Calculations on Ca3Pd [Cmcm] with GGA-PBEsol yield a calculated band gap of 0.00 eV. With r²SCAN, we obtain for ThPdGa2 [Cmcm] a total magnetic moment per atom of 0.00 Bohr magnetons per atom. With HSE, we obtain for ZnAlSbSe [R3m] a cell volume per atom of 26.4 A^3/atom. With PBEsol with the coupling to phonons, we obtain for ScRhSb [F-43m] an electronic specific heat coefficient γ of 9.28 mJ/(mol K²). Calculations on Ruddlesden-Popper Sr2HfO4 [I4/mmm] with HSE yield a high-frequency dielectric constant ε_∞ of 3.62, a frequency of the lowest Γ-point optical mode of 45 1/cm and an ω_max(Γ) with LO–TO splitting of 735 1/cm. Calculations on NbPtAu [Pmmn] with GGA-PBEsol yield a formation energy from the elements of -0.49 eV atom⁻¹. Calculations on Ti4RhPd [Cmmm] with r²SCAN yield a r2SCAN resistivity of a square wire of width 8 nm at 300 K of 28.6 μΩ·cm. Calculations on Hf2V3Os [R-3m] with PET-MAD, harmonic (on a structure that the potential relaxed and DFT didn't) yield a lowest Γ-point optical phonon frequency from a machine-learned potential (negative if imaginary) of 124 1/cm, an ω_max(Γ) (MLIP, no LO-TO splitting) of 290 1/cm, a minimum phonon frequency over cell-doubling q-points with a machine-learned interatomic potential (negative values denote imaginary frequencies) of 68 1/cm, a wavenumber of the largest imaginary mode from a machine-learned force field (written as negative, 0 if absent) of 0 1/cm, a highest phonon wavenumber calculated with a machine-learning force field of 290 1/cm and an average phonon frequency from a machine-learning interatomic potential of 158 1/cm.